crystal  space group  system  functional  remark  result
Ne  #229  ε<sub>biax</sub> = +3% in the (001) plane  TASK  doubtful  hole effective mass (harmonic mean over directions) 7.749 m_0
PbCdSe2  P63mc  -3% uniaxial strain along [11-20]  r²SCAN  -  hole effective mass (harmonic mean over directions) 0.348 m_0; strain energy 3.012 meV/atom; uniaxial stress (tension positive) -1.029 GPa